First-principles data

| crystal | case | functional | remark | result |
|---|---|---|---|---|
| wet-etch step in which aqueous F⁻ breaks the Si-Ge bond of the SiGe cluster model Si(OH)$_{3}$-Ge(SiH$_{3}$)$_{3}$ | 3 further explicit waters, etchant at 1 mol/L, associative path | PBE0-D3(BJ)/SMD//B3LYP-D4 | this method missed its lab check | ΔG of the reactant complex vs. separated reactants (25 °C) 10.7 kJ mol⁻¹; ΔG$_{TS1}$ relative to the sum of the isolated reactants (Si–F bond making, T = 25 °C) 43.3 kJ mol⁻¹; Gibbs free energy of the first intermediate (adduct) relative to the separated reactants at 25 °C 25.5 kJ mol⁻¹; relative free energy of TS2 at 25 °C (Si-Ge cleavage, separated reactants taken as zero) 23.7 kJ mol⁻¹; second-intermediate free energy referenced to the free reactants (bond broken, entering group bonded to the centre, 25 °C) -23.1 kJ mol⁻¹; Gibbs energy ΔG of transition state 3 (hydrogen transfer step) with respect to infinitely separated reactants at 25 °C 3.1 kJ mol⁻¹ |
| the aqueous cleavage of the Si-N bond of Si(CH3)(NH2)2-NHSiH3 (a cluster model of SiCN) by HF with H3PO4 | 3 further explicit waters, etchant at 1 mol/L, its parts already together, associative path | LC-ωPBE-D3(BJ)/SMD//B3LYP-D4 | this method missed its lab check | ΔG of the reactant complex vs. separated reactants (25 °C) -25.9 kJ mol⁻¹; ΔG$_{TS1}$ relative to the sum of the isolated reactants (Si–F bond making, T = 25 °C) -14.6 kJ mol⁻¹; Gibbs free energy of the first intermediate (adduct) relative to the separated reactants at 25 °C -71.7 kJ mol⁻¹; Gibbs free energy of the second intermediate (adduct) relative to the separated reactants at 25 °C -40.1 kJ mol⁻¹; Gibbs energy at 25 °C of the third activated complex (formation of the Si–O bond and transfer of hydrogen) taking the separated reactants as zero -31.1 kJ mol⁻¹; Gibbs free energy change for forming the third intermediate (adduct) from the isolated reactants at 25 °C -101.8 kJ mol⁻¹ |
| water attack on SiH$_{3}$-OH with Si–O bond rupture under aqueous conditions | 3 further explicit waters, in pure water, associative path | ωB97M-V/C-PCM//B3LYP-D4 | this method missed its lab check | ΔG of the reactant complex vs. separated reactants (25 °C) 8.3 kJ mol⁻¹; ΔG$_{IM}$ relative to the sum of the isolated reactants (adduct intermediate, T = 25 °C) 101.2 kJ mol⁻¹; free energy of the product complex with respect to the isolated reactants at 25 °C 8.2 kJ mol⁻¹ |
| the aqueous cleavage of the Si-O bond of SiF3-OSiH3 (a cluster model of SiO2) by OH⁻ | 2 further explicit waters, etchant at 1 mol/L, associative path | LC-ωPBE-D3(BJ)/SMD//B3LYP-D4 | this method missed its lab check | ΔG of the reactant complex vs. separated reactants (25 °C) 33.8 kJ mol⁻¹; Gibbs free energy of the first intermediate (adduct) relative to the separated reactants at 25 °C -86.0 kJ mol⁻¹; G$_{rel}$(TS2) at 25 °C (Si–O bond making, isolated reactants = 0) -52.9 kJ mol⁻¹; Gibbs free energy of the second intermediate (adduct) relative to the separated reactants at 25 °C -53.6 kJ mol⁻¹; Gibbs free energy at 25 °C of the 3rd activated complex (Si-O bond scission plus 2 hydrogen transfers) minus that of the isolated reactants -18.8 kJ mol⁻¹; free energy of the product complex with respect to the isolated reactants at 25 °C -84.3 kJ mol⁻¹ |
| H$_{3}$PO$_{4}$-assisted hydrolysis of the Si–N bond in the SiCN cluster model SiF$_{3}$-NHSi(CH$_{3}$)$_{3}$ in aqueous solution | 3 further explicit waters, etchant at 1 mol/L, associative path | ωB97M-V/SMD//B3LYP-D4 | this method missed its lab check | ΔG of the reactant complex vs. separated reactants (25 °C) 27.3 kJ mol⁻¹; ΔG$_{TS1}$ relative to the sum of the isolated reactants (Si–O bond making, T = 25 °C) 33.8 kJ mol⁻¹; Gibbs free energy of the first intermediate (adduct) relative to the separated reactants at 25 °C 23.1 kJ mol⁻¹; ΔG‡(TS2, H transfer) measured from the separated reactants at 25 °C 25.3 kJ mol⁻¹; Gibbs free energy of the second intermediate (adduct) relative to the separated reactants at 25 °C -20.1 kJ mol⁻¹; free-energy change at 25 °C on going from the isolated reactants to the third transition state (formation of the Si-O bond) -2.5 kJ mol⁻¹ |
| the aqueous cleavage of the Si-N bond of Si(NH2)2(OH)-NHSiH3 (a cluster model of silicon nitride) by water | no further explicit waters, etchant at 1 mol/L, associative path | DLPNO-CCSD(T)/CBS//B3LYP-D4 plus ωB97M-V/SMD solvation | this method missed its lab check | ΔG of the reactant complex vs. separated reactants (25 °C) 8.8 kJ mol⁻¹; Gibbs energy of activation for TS1 measured from the separated reactants (Si-O formation and H transfer, 25 °C) 103.0 kJ mol⁻¹; ΔG$_{IM}$ relative to the sum of the isolated reactants (adduct intermediate, T = 25 °C) -7.8 kJ mol⁻¹; ΔG(separated reactants → TS2) for Si–N bond cleavage with transfer of hydrogen at 25 °C 96.7 kJ mol⁻¹; free energy of the product complex with respect to the isolated reactants at 25 °C -17.7 kJ mol⁻¹ |
| Si-O bond-breaking step in wet etching of low-k OSG (modeled by the Si(CH$_{3}$)$_{2}$(OH)-OSi(OH)$_{3}$ cluster) by H$_{3}$PO$_{4}$ plus H$_{3}$O⁺ in water | 3 further explicit waters, etchant at 1 mol/L, its parts already together, associative path | ωB97M-V/C-PCM//B3LYP-D4 | this method missed its lab check | ΔG of the reactant complex vs. separated reactants (25 °C) 25.3 kJ mol⁻¹; ΔG$_{TS1}$ relative to the sum of the isolated reactants (Si–O bond making, T = 25 °C) 54.1 kJ mol⁻¹; ΔG$_{IM}$ relative to the sum of the isolated reactants (adduct intermediate, T = 25 °C) 39.1 kJ mol⁻¹; Gibbs free energy of TS2 (Si–O bond cleavage with 2 H transfers) relative to the separated reactants at 25 °C 102.8 kJ mol⁻¹; free energy of the product complex with respect to the isolated reactants at 25 °C 28.4 kJ mol⁻¹ |
| hydrolytic cleavage of the aluminum–oxygen bond of the Al$_{2}$O$_{3}$ model compound Al(OH)F(H$_{2}$O)-OAl(OH)$_{2}$(H$_{2}$O) by H2O in an aqueous medium | 3 further explicit waters, in pure water, hydrolysis | PBE0-D3(BJ)/SMD//B3LYP-D4 | this method missed its lab check; includes the metal's uptake of water; the metal may hold too few waters; forms with a further bridge, which can be much lower, were left out | ΔG of the reactant complex vs. separated reactants (25 °C) -17.9 kJ mol⁻¹; free energy of the product complex with respect to the isolated reactants at 25 °C -5.4 kJ mol⁻¹ |
| the aqueous cleavage of the Ge-Si bond of Ge(SiH3)(OH)2-SiH3 (a cluster model of SiGe) by HF | 1 further explicit water, etchant at 1 mol/L, direct path with no adduct | ωB97M-V/SMD//B3LYP-D4 | this method missed its lab check | ΔG of the reactant complex vs. separated reactants (25 °C) 17.8 kJ mol⁻¹; Gibbs energy of activation Δ‡G at 25 °C referenced to the separated reactants (Ge–F bond making, Ge–Si bond breaking, hydrogen transfer) 192.2 kJ mol⁻¹; free energy of the product complex with respect to the isolated reactants at 25 °C -27.6 kJ mol⁻¹ |
| oxidation of the Cd–Se bond in the CdSe cluster model Cd(OH)(H$_{2}$O)$_{2}$-SeH by Br$_{2}$ in aqueous solution | 3 further explicit waters, etchant at 1 mol/L, multistep oxidation | PBE0-D3(BJ)/SMD//B3LYP-D4 | this method missed its lab check; includes the metal's uptake of water; the metal may hold too few waters | ΔG of the reactant complex vs. separated reactants (25 °C) -2.1 kJ mol⁻¹; ΔG(Int2) relative to separated reactants at 25 °C, with intact bond and no new group except water on the metal following oxidant splitting -83.7 kJ mol⁻¹; Gibbs energy of the third intermediate relative to the separated reactants (with the bond whole and no new group other than water on the metal after the oxidant has split, 25 °C) -107.8 kJ/mol; relative Gibbs energy of TS4 (Cd-Br bond forming, 25 °C, separated reactants = 0) -108.6 kJ mol⁻¹; Gibbs energy of the fourth intermediate relative to the separated reactants (with the bond whole and a new group other than water on the metal after the oxidant has split, 25 °C) -118.9 kJ/mol; free energy of the product complex with respect to the isolated reactants at 25 °C -153.2 kJ mol⁻¹ |
| aqueous oxidation of the SiHF-Si back bond at an edge site of an H-capped Si10 cluster modelling silicon (100), by H$_{2}$O$_{2}$ with HF | 3 further explicit waters, etchant at 1 mol/L, its parts already together, multistep oxidation | PBE0-D3(BJ)/SMD//B3LYP-D4 | this method missed its lab check | ΔG of the reactant complex vs. separated reactants (25 °C) 28.2 kJ mol⁻¹; Gibbs energy of activation for TS1 measured from the separated reactants (Si-O formation and H transfer, 25 °C) 51.3 kJ mol⁻¹; ΔG$_{IM}$ relative to the sum of the isolated reactants (adduct intermediate, T = 25 °C) 46.5 kJ mol⁻¹; ΔG‡ of TS2 for Si–O formation with Si–Si cleavage, O–O cleavage and H transfer at 25 °C, measured from the separated reactants 58.1 kJ mol⁻¹; free energy of the product complex with respect to the isolated reactants at 25 °C -456.4 kJ mol⁻¹ |
| the aqueous cleavage of the Si-N bond of Si(OH)3-NHSiH3 (a cluster model of silicon nitride) by F⁻ | 4 further explicit waters, etchant at 1 mol/L, associative path | ωB97M-V/C-PCM//B3LYP-D4 | this method missed its lab check | ΔG of the reactant complex vs. separated reactants (25 °C) 5.1 kJ mol⁻¹; ΔG$_{TS1}$ relative to the sum of the isolated reactants (Si–F bond making, T = 25 °C) 37.4 kJ mol⁻¹; Gibbs free energy of the first intermediate (adduct) relative to the separated reactants at 25 °C 17.7 kJ mol⁻¹; ΔG‡(TS2, H transfer) measured from the separated reactants at 25 °C 55.2 kJ mol⁻¹; Gibbs free energy of the second intermediate (adduct) relative to the separated reactants at 25 °C 46.5 kJ mol⁻¹; Gibbs free energy change for forming the third intermediate (adduct) from the isolated reactants at 25 °C 37.5 kJ mol⁻¹ |
| wet-etch step in which aqueous H$_{2}$PO$_{4}$⁻ breaks the Si-N bond of the SiCN cluster model Si(CH$_{3}$)(NH$_{2}$)$_{2}$-NHSiH$_{3}$ | 3 further explicit waters, etchant at 1 mol/L, associative path | r2SCAN-D4/SMD//B3LYP-D4 | this method missed its lab check | ΔG of the reactant complex vs. separated reactants (25 °C) 3.7 kJ mol⁻¹; ΔG$_{TS1}$ relative to the sum of the isolated reactants (Si–O bond making, T = 25 °C) 23.0 kJ mol⁻¹; Gibbs free energy of the first intermediate (adduct) relative to the separated reactants at 25 °C -19.5 kJ mol⁻¹; ΔG‡(TS2, H transfer) measured from the separated reactants at 25 °C -5.1 kJ mol⁻¹; Gibbs free energy of the second intermediate (adduct) relative to the separated reactants at 25 °C -14.9 kJ mol⁻¹; G(TS3, Si-N breaking) − ΣG(isolated reactants) at 25 °C 1.6 kJ mol⁻¹ |
| GeH(SiH$_{3}$)(OH)-SiH$_{3}$ + NH$_{4}$⁺/F⁻ (aqueous Ge–Si cleavage, SiGe cluster model) | 3 further explicit waters, etchant at 1 mol/L, its parts already together, direct path with no adduct | LC-ωPBE-D3(BJ)/SMD//B3LYP-D4 | this method missed its lab check | ΔG of the reactant complex vs. separated reactants (25 °C) 26.2 kJ mol⁻¹; intermediate free energy referenced to the free reactants (bond broken, entering group bonded to the centre, 25 °C) 149.1 kJ mol⁻¹; ΔG‡(TS2, H transfer) measured from the separated reactants at 25 °C 146.2 kJ mol⁻¹; free energy of the product complex with respect to the isolated reactants at 25 °C 25.6 kJ mol⁻¹ |
| aqueous-phase Hf–O bond scission in the cluster model Hf(OH)$_{3}$–OY(OH)$_{2}$(H$_{2}$O) of doped or mixed HfO$_{2}$, etchant HF$_{2}$⁻ | 3 further explicit waters, etchant at 1 mol/L, a path on which the metal first binds the new group | LC-ωPBE-D3(BJ)/SMD//B3LYP-D4 | this method missed its lab check; includes the metal's uptake of water; the metal may hold too few waters; forms with a further bridge, which can be much lower, were left out | ΔG of the reactant complex vs. separated reactants (25 °C) -109.4 kJ mol⁻¹; G$_{rel}$(TS2) at 25 °C (Hf–F bond making, isolated reactants = 0) -99.8 kJ mol⁻¹; ΔG of the second intermediate vs. separated reactants (bond intact, new ligand other than H2O on the metal, 25 °C) -176.6 kJ mol⁻¹; G(TS3, Hf-O breaking) − ΣG(isolated reactants) at 25 °C -103.4 kJ mol⁻¹ |
| aqueous cleavage of the Ge-Ge bond of Ge(OGeH$_{3}$)(GeH$_{3}$)$_{2}$-GeH$_{3}$ (a cluster model of germanium under its native oxide) by HF$_{2}$⁻ | 3 further explicit waters, etchant at 1 mol/L, direct path with no adduct | LC-ωPBE-D3(BJ)/SMD//B3LYP-D4 | this method missed its lab check | ΔG of the reactant complex vs. separated reactants (25 °C) 24.8 kJ mol⁻¹; relative Gibbs free energy of TS1 (Ge-F bond making, Ge-Ge bond breaking, 25 °C, separated reactants = 0) 141.0 kJ mol⁻¹; intermediate free energy referenced to the free reactants (bond broken, entering group bonded to the centre, 25 °C) 129.4 kJ mol⁻¹; ΔG‡(TS2, H transfer) measured from the separated reactants at 25 °C 136.3 kJ mol⁻¹; free energy of the product complex with respect to the isolated reactants at 25 °C 24.8 kJ mol⁻¹ |
| low-k organosilicate cluster model Si(CH$_{3}$)$_{2}$O(SiH$_{2}$O)$_{3}$ (ring), Si-O bond of Si(CH$_{3}$)$_{2}$-O, aqueous cleavage by HF$_{2}$⁻ | 3 further explicit waters, etchant at 1 mol/L, associative path | ωB97M-V/SMD//B3LYP-D4 | this method missed its lab check | ΔG of the reactant complex vs. separated reactants (25 °C) 32.5 kJ mol⁻¹; ΔG$_{TS1}$ relative to the sum of the isolated reactants (Si–F bond making, T = 25 °C) 71.2 kJ mol⁻¹; ΔG$_{IM}$ relative to the sum of the isolated reactants (adduct intermediate, T = 25 °C) 67.3 kJ mol⁻¹; free energy of the product complex with respect to the isolated reactants at 25 °C 22.5 kJ mol⁻¹ |
| the aqueous oxidation of the In-As bond of In(OH)2(H2O)-AsH2 (a cluster model of InAs) by H2O2 | 2 further explicit waters, etchant at 1 mol/L, multistep oxidation | LC-ωPBE-D3(BJ)/SMD//B3LYP-D4 | this method missed its lab check; includes the metal's uptake of water; the metal may hold too few waters | ΔG of the reactant complex vs. separated reactants (25 °C) -10.2 kJ mol⁻¹; Gibbs energy of activation for TS1 measured from the separated reactants (In-O formation and H transfer, 25 °C) 32.3 kJ mol⁻¹; Gibbs free energy change from the separated reactants to the bond-intact intermediate bearing a new non-water ligand on the metal center at 25 °C -2.7 kJ mol⁻¹; ΔG‡ of TS2 measured from the separated reactants at 25 °C (As–O formation with In–As and O–O scission and H transfer) 143.3 kJ mol⁻¹; free energy of the product complex with respect to the isolated reactants at 25 °C -276.7 kJ mol⁻¹ |
| acidic In–P hydrolysis (cluster: In(OH)$_{2}$(H$_{2}$O)-PH$_{2}$, model for: InP, etchant: aq. H$_{3}$O⁺) | no further explicit waters, etchant at 1 mol/L, hydrolysis | DLPNO-CCSD(T)/CBS//B3LYP-D4 plus ωB97M-V/SMD solvation | this method missed its lab check; includes the metal's uptake of water; the metal may hold too few waters; with so few waters the separated reactants lie too high, so the etchant seems too reactive | ΔG of the reactant complex vs. separated reactants (25 °C) -91.7 kJ mol⁻¹; first-TS Gibbs energy measured from the separated reactants, 2 H transfers, 25 °C 25.8 kJ mol⁻¹; free energy of the intermediate with respect to the isolated reactants at 25 °C (bond unbroken, no new group on the metal center except water) -54.1 kJ mol⁻¹; free energy of the product complex with respect to the isolated reactants at 25 °C -25.6 kJ mol⁻¹ |
| wet-etch step in which OH⁻, with N(CH$_{3}$)$_{4}$⁺ present, breaks the Si-Si bond of SiH$_{2}$-Si on an edge of a ten-atom silicon cluster terminated by H (cluster model of the (100) Si face), in aqueous solution | 3 further explicit waters, etchant at 1 mol/L, its parts already together, associative path | r2SCAN-D4/SMD//B3LYP-D4 | this method missed its lab check | ΔG of the reactant complex vs. separated reactants (25 °C) 27.8 kJ mol⁻¹; ΔG$_{TS1}$ relative to the sum of the isolated reactants (Si–O bond making, T = 25 °C) 43.1 kJ mol⁻¹; Gibbs free energy of the first intermediate (adduct) relative to the separated reactants at 25 °C 19.5 kJ mol⁻¹; second-intermediate free energy referenced to the free reactants (bond broken, entering group bonded to the centre, 25 °C) 11.3 kJ mol⁻¹; Gibbs energy ΔG of transition state 3 (hydrogen transfer step) with respect to infinitely separated reactants at 25 °C 15.6 kJ mol⁻¹; free energy of the product complex with respect to the isolated reactants at 25 °C -48.4 kJ mol⁻¹ |
| aqueous-phase reaction of HF$_{2}$⁻ with GeH$_{2}$(GeH$_{3}$)-GeH$_{3}$ (Ge cluster model) that breaks the Ge-Ge bond | no further explicit waters, etchant at 1 mol/L, direct path with no adduct | ωB97M-V/SMD//B3LYP-D4 | this method missed its lab check; with so few waters the separated reactants lie too high, so the etchant seems too reactive | ΔG of the reactant complex vs. separated reactants (25 °C) 24.8 kJ mol⁻¹; relative Gibbs free energy of TS1 (Ge-F bond making, Ge-Ge bond breaking, 25 °C, separated reactants = 0) 131.8 kJ mol⁻¹; intermediate free energy referenced to the free reactants (bond broken, entering group bonded to the centre, 25 °C) 120.6 kJ mol⁻¹; ΔG‡(TS2, H transfer) measured from the separated reactants at 25 °C 124.6 kJ mol⁻¹; free energy of the product complex with respect to the isolated reactants at 25 °C 29.5 kJ mol⁻¹ |
| hydrolytic cleavage of the silicon–oxygen bond of the SiO$_{2}$ model compound Si(OH)F$_{2}$-OSiH$_{3}$ by H2O in an aqueous medium | 4 further explicit waters, in pure water, associative path | ωB97M-V/SMD//B3LYP-D4 | this method missed its lab check | ΔG of the reactant complex vs. separated reactants (25 °C) 19.2 kJ mol⁻¹; ΔG$_{TS1}$ relative to the sum of the isolated reactants (Si–O bond making, T = 25 °C) 31.0 kJ mol⁻¹; Gibbs free energy of the first intermediate (adduct) relative to the separated reactants at 25 °C 20.6 kJ mol⁻¹; ΔG‡(TS2, H transfer) measured from the separated reactants at 25 °C 28.9 kJ mol⁻¹; Gibbs free energy of the second intermediate (adduct) relative to the separated reactants at 25 °C 21.2 kJ mol⁻¹; Gibbs energy ΔG of transition state 3 (hydrogen transfer step) with respect to infinitely separated reactants at 25 °C 43.7 kJ mol⁻¹ |
| aqueous cleavage of the Si-O bond of Si(OH)3-OSO2OH (a cluster model of SiO2 in sulfuric acid) by H2PO4⁻ | 3 further explicit waters, etchant at 1 mol/L, associative path | LC-ωPBE-D3(BJ)/SMD//B3LYP-D4 | this method missed its lab check | ΔG of the reactant complex vs. separated reactants (25 °C) -66.4 kJ mol⁻¹; ΔG$_{TS1}$ relative to the sum of the isolated reactants (Si–O bond making, T = 25 °C) -38.4 kJ mol⁻¹; ΔG$_{IM}$ relative to the sum of the isolated reactants (adduct intermediate, T = 25 °C) -59.6 kJ mol⁻¹; relative free energy of TS2 at 25 °C (Si-O cleavage, separated reactants taken as zero) -42.7 kJ mol⁻¹; free energy of the product complex with respect to the isolated reactants at 25 °C -94.2 kJ mol⁻¹ |
| aqueous-phase HCl attack that cleaves the In–O bond of the In-silicate model cluster In(OH)$_{2}$(H$_{2}$O)-OSi(OH)$_{3}$ | 3 further explicit waters, etchant at 1 mol/L, its parts already together, a path on which the metal first binds the new group | r2SCAN-D4/SMD//B3LYP-D4 | this method missed its lab check; includes the metal's uptake of water; the metal may hold too few waters; forms with a further bridge, which can be much lower, were left out | ΔG of the reactant complex vs. separated reactants (25 °C) -79.7 kJ mol⁻¹; ΔG$_{TS1}$ relative to the sum of the isolated reactants (In–Cl bond making, T = 25 °C) -59.2 kJ mol⁻¹; Gibbs free energy at 25 °C of intermediate Int1 (after the metal binds a new ligand other than water, before bond cleavage) referenced to the infinitely separated reactants -92.4 kJ mol⁻¹; Gibbs free energy of TS2 (2 H transfers) relative to the separated reactants at 25 °C -78.9 kJ mol⁻¹; ΔG of the second intermediate vs. separated reactants (bond intact, new ligand other than H2O on the metal, 25 °C) -81.7 kJ mol⁻¹; G(TS3, In-O breaking) − ΣG(isolated reactants) at 25 °C -66.5 kJ mol⁻¹ |
| Si-O bond rupture in the Si(CH$_{2}$NH$_{2}$)(OH)$_{2}$-OSiH$_{3}$ model cluster by HF$_{2}$⁻(aq), representing a low-k film or a silane monolayer | 3 further explicit waters, etchant at 1 mol/L, associative path | ωB97M-V/SMD//B3LYP-D4 | this method missed its lab check | ΔG of the reactant complex vs. separated reactants (25 °C) -16.6 kJ mol⁻¹; ΔG$_{TS1}$ relative to the sum of the isolated reactants (Si–F bond making, T = 25 °C) -2.5 kJ mol⁻¹; ΔG$_{IM}$ relative to the sum of the isolated reactants (adduct intermediate, T = 25 °C) -23.1 kJ mol⁻¹; relative free energy of TS2 at 25 °C (Si-O cleavage, separated reactants taken as zero) 25.8 kJ mol⁻¹; free energy of the product complex with respect to the isolated reactants at 25 °C -1.2 kJ mol⁻¹ |
| Si-H cleavage by NH$_{2}$O⁻(aq) in SiH$_{3}$-H | 3 further explicit waters, etchant at 1 mol/L, associative path | PBE0-D3(BJ)/SMD//B3LYP-D4 | this method missed its lab check | ΔG of the reactant complex vs. separated reactants (25 °C) 25.8 kJ mol⁻¹; Gibbs energy of activation for TS1 measured from the separated reactants (Si-O formation and H transfer, 25 °C) 39.7 kJ mol⁻¹; ΔG$_{IM}$ relative to the sum of the isolated reactants (adduct intermediate, T = 25 °C) 8.9 kJ mol⁻¹; Gibbs energy change from the separated reactants to transition state 2 (Si–H bond scission accompanied by hydrogen transfer) at 25 °C 63.9 kJ mol⁻¹; free energy of the product complex with respect to the isolated reactants at 25 °C -53.3 kJ mol⁻¹ |
| Si-Si bond oxidation of Si(OH)$_{3}$-Si(SiH$_{3}$)$_{2}$GeH$_{3}$ (SiGe cluster model) by HO$_{2}$⁻ in aqueous solution | 3 further explicit waters, etchant at 1 mol/L, multistep oxidation | ωB97M-V/SMD//B3LYP-D4 | this method missed its lab check | ΔG of the reactant complex vs. separated reactants (25 °C) -17.3 kJ mol⁻¹; ΔG$_{TS1}$ relative to the sum of the isolated reactants (Si–O bond making, T = 25 °C) 17.8 kJ mol⁻¹; ΔG$_{IM}$ relative to the sum of the isolated reactants (adduct intermediate, T = 25 °C) -9.0 kJ mol⁻¹; Gibbs free energy change from the free reactants to the second transition state (Si–O bond forms as the Si–Si and O–O bonds break, with 2 hydrogen transfers) at 25 °C 22.7 kJ mol⁻¹; free energy of the product complex with respect to the isolated reactants at 25 °C -527.0 kJ mol⁻¹ |
| aqueous cleavage of the Si-O bond of Si(OH)F2-OH by two HF | 3 further explicit waters, etchant at 1 mol/L, its parts already together, associative path | ωB97M-V/SMD//B3LYP-D4 | this method missed its lab check | ΔG of the reactant complex vs. separated reactants (25 °C) 18.6 kJ mol⁻¹; Gibbs energy change at 25 °C on going from the separated reactants to transition state 1 (Si-F formation accompanied by 2 H transfers) 39.6 kJ mol⁻¹; Gibbs free energy of the first intermediate (adduct) relative to the separated reactants at 25 °C 10.6 kJ mol⁻¹; Gibbs free energy of the second intermediate (adduct) relative to the separated reactants at 25 °C 9.3 kJ mol⁻¹; G(TS3, Si-O breaking) − ΣG(isolated reactants) at 25 °C 30.1 kJ mol⁻¹; free energy of the product complex with respect to the isolated reactants at 25 °C -15.3 kJ mol⁻¹ |
| the aqueous cleavage of the Si-Si bond of SiF3-SiH2CH3 (a cluster model of carbon-doped silicon) by water | 3 further explicit waters, in pure water, associative path | ωB97M-V/SMD//B3LYP-D4 | this method missed its lab check | ΔG of the reactant complex vs. separated reactants (25 °C) 20.1 kJ mol⁻¹; ΔG$_{TS1}$ relative to the sum of the isolated reactants (Si–O bond making, T = 25 °C) 21.3 kJ mol⁻¹; Gibbs free energy of the first intermediate (adduct) relative to the separated reactants at 25 °C 19.4 kJ mol⁻¹; G$_{rel}$(TS2) at 25 °C (Si–O bond making, isolated reactants = 0) 43.7 kJ mol⁻¹; Gibbs free energy of the second intermediate (adduct) relative to the separated reactants at 25 °C 37.7 kJ mol⁻¹; Gibbs energy of the third transition state relative to the separated reactants (Si-Si breaks and H transfer, 25 °C) 128.4 kJ/mol |
| Si–C bond cleavage by aqueous OH⁻ in the low-k organosilicate cluster model Si(OH)$_{3}$-CH$_{3}$ | no further explicit waters, etchant at 1 mol/L, associative path | PBE0-D3(BJ)/SMD//B3LYP-D4 | this method missed its lab check; with so few waters the separated reactants lie too high, so the etchant seems too reactive | ΔG of the reactant complex vs. separated reactants (25 °C) -45.7 kJ mol⁻¹; ΔG$_{TS1}$ relative to the sum of the isolated reactants (Si–O bond making, T = 25 °C) 16.3 kJ mol⁻¹; ΔG$_{IM}$ relative to the sum of the isolated reactants (adduct intermediate, T = 25 °C) -6.7 kJ mol⁻¹; ΔG of TS2 vs. separated reactants (Si–C cleavage + H transfer, 25 °C) 69.1 kJ mol⁻¹; free energy of the product complex with respect to the isolated reactants at 25 °C -121.8 kJ mol⁻¹ |
| the aqueous cleavage of the Si-O bond of Si(CH3)2(OH)-OSi(OH)3 (a cluster model of a low-k organosilicate) by HF2⁻ with NH4⁺ | 3 further explicit waters, etchant at 1 mol/L, its parts already together, associative path | r2SCAN-D4/SMD//B3LYP-D4 | this method missed its lab check | ΔG of the reactant complex vs. separated reactants (25 °C) -4.5 kJ mol⁻¹; ΔG$_{TS1}$ relative to the sum of the isolated reactants (Si–F bond making, T = 25 °C) 62.9 kJ mol⁻¹; ΔG$_{IM}$ relative to the sum of the isolated reactants (adduct intermediate, T = 25 °C) 53.1 kJ mol⁻¹; ΔG(separated reactants → TS2) for Si–O bond cleavage with transfer of hydrogen at 25 °C 55.3 kJ mol⁻¹; free energy of the product complex with respect to the isolated reactants at 25 °C 4.8 kJ mol⁻¹ |
| Ge-Ge bond oxidation of GeH$_{2}$(OH)-GeH$_{3}$ (germanium cluster model) by H$_{2}$O$_{2}$ with HF in aqueous solution | 3 further explicit waters, etchant at 1 mol/L, its parts already together, multistep oxidation | LC-ωPBE-D3(BJ)/SMD//B3LYP-D4 | this method missed its lab check | ΔG of the reactant complex vs. separated reactants (25 °C) 15.2 kJ mol⁻¹; ΔG$_{IM}$ relative to the sum of the isolated reactants (adduct intermediate, T = 25 °C) 24.2 kJ mol⁻¹; Gibbs energy of the second transition state relative to the separated reactants (Ge-F forms, Ge-O forms, Ge-Ge breaks, O-O breaks and H transfer, 25 °C) 148.5 kJ/mol; free energy of the product complex with respect to the isolated reactants at 25 °C -365.8 kJ mol⁻¹ |